r2SCAN gives perovskite KNiF₃ (-3% (001) biaxial strain) an atomic volume of 12.2 Å³ per atom.